Simulation summary

* Ni3Si(311) slab in Pm-3m, #221, 5.2 Å film: LDA density of states within about 0.2 eV of the Fermi level 0.891 states/eV per atom
* NiAgCu2Al6 in P3m1, (11-20) surface, 4.1 Å film: PBEsol density of states within about 0.2 eV of the Fermi level 0.351 states/eV per atom
* In2Hf5 in C2/m, #12: OFR2 density of states within about 0.2 eV of the Fermi level 0.914 states/eV per atom
* Ti5Sb3(101) slab in I4/mcm, #140, 4.8 Å film: LDA density of states within about 0.2 eV of the Fermi level 1.267 states/eV per atom